DFT results

1. amorphous InGaZnO4 of low density (5.24 g/cm³), Zn atom (bonded to 5 O; 3.95 Å from the defect) at an O vacancy holding two H (charge 0; as two H on metals; the missing O was bonded to 2 In and 2 Zn; nearest metals In at 1.9 Å, In at 2.2 Å, Zn at 2.3 Å, Zn at 2.3 Å and Ga at 3.4 Å): r²SCAN (remark: such values missed their lab check; a learned potential made the glass) ⁶⁷Zn quadrupolar coupling constant C_Q 13.1 MHz, electric field gradient asymmetry parameter 0.85